Calculated properties

r2SCAN+rVV10 gives the ligand transfer F* + TiCl4 → Cl* + TiFCl3, which hands Cl to a top Ga atom (originally bonded to 6 F) on GaF3(01-12) at its sixfold site (2.01 nm² cell) (remark: the saddle covers only part of the step; the saddle may be that of another motion) a Cl-Ga separation at the saddle point (bond formed in the reaction) of 2.75 Å, a Ti-F separation at the saddle point (bond formed in the reaction) of 1.78 Å, an interatomic Ti-Cl distance in the activated complex (bond cleaved by the reaction) of 4.06 Å, an interatomic F-Ga distance in the activated complex (bond cleaved by the reaction) of 2.29 Å and a lower bound on the imaginary frequency of the transition state of 74 1/cm.